Computed values

Q: What does r2SCAN+rVV10 give for initially bare InP(110), after adsorbing 1.4 I per nm² (1.47 nm² cell) (remark: from a provisional projection)?
A: The mean ICOHP in the starting surface of the indium–phosphorus back bonds that remain intact, surface In subsequently bonded to 1 added I is -4.89 eV and the bond-averaged ICOHP for intact back bonds from surface In with 1 added I to neighboring P, after modification is -4.21 eV.